RhI2 adsorbed on Si-terminated MnP-type RhSi(011) (axes b < a < c) by rev-vdW-DF2 -> shortest bond from adsorbate Rh to surface Si 2.22 Å, shortest bond from adsorbate Rh to surface Rh 2.70 Å, shortest bond from adsorbate I to surface Rh 2.84 Å, longest Rh-I bond length within the adsorbate 2.64 Å